Computed values

Ca2Ag2SeTeF2 in P4mm was studied in DFT (PBEsol) (remark: doubtful), where its ε$_{s}$ equals 18.

Within DFT (PBEsol), SrLaAgS3 in C2/m (remark: doubtful) is found to have an ε$_{s}$ of 16.

tetragonal silver tetraiodocadmate in I$\bar{4}$2m was studied in r2SCAN meta-GGA, where its ε$_{s}$ equals 6.

chalcopyrite silver thioaluminate was studied in DFT (PBEsol), where its ε$_{s}$ equals 8.